With BEEF-vdW, we obtain for Co₂Cu₂Ag₃Al (space group P4mm) a mean density of states in a window of roughly ±0.4 eV centred on EF of 0.730 states/eV per atom and a maximum site-projected spin moment of 1.666 Bohr magnetons. With r²SCAN+rVV10, we obtain for an indium dopant on a silicon site (In_Si) in MgNi₂Si₂ (space group I4/mmm) (substitution level 1/10) a mean density of states in a window of roughly ±0.4 eV centred on EF of 0.464 states/eV per atom.